r²SCAN predicts that Ni2Fe4Y3Ge3Si3 in Imm2 has an E_f of -0.59 eV/atom.